Calculations on the transition state of the gas-phase oxygen transfer MoOF4 + CO → MoF4 + CO2 (triplet path) with ωB97X-D3(BJ) yield a magnitude of the imaginary frequency of 240 cm-1, a Mo-C distance (additional bond between the two reactants) of 2.37 Å, a Mo-C Mayer bond order (additional bond between the two reactants) of 0.30, a total Hirshfeld charge on the first reactant's atoms of -0.24 e and a net spin population on the first reactant's atoms of 1.73.
With ωB97M-V//ωB97X-D3(BJ), we obtain for the gas-phase dissociative electron attachment e⁻ + Sn(vinyl)3 → Sn(vinyl)2⁻ + C2H3 (remark: not checked against measurements) a thermochemical threshold energy at 0 K of 0.83 eV.
With r2SCAN, we obtain for tantalum trialuminide (I4/mmm) (D022 structure, in tension along [001], other stresses relaxed) a stiffness of the softest long-wavelength acoustic wave (at 12.5% tensile strain) of 43.7 GPa and a stiffness of the softest long-wavelength acoustic wave (at 15% tensile strain) of 35.6 GPa.
Calculations on the gas-phase reaction Zn(iPr-amd)(C2H5) → Zn(C2H5) + iPr-amd (iPr-amd: N,N'-diisopropylacetamidinate) with ωB97M-V//PBE0-D3(BJ) (remark: not checked against measurements) yield a reaction enthalpy at 298 K of 359.9 kJ/mol.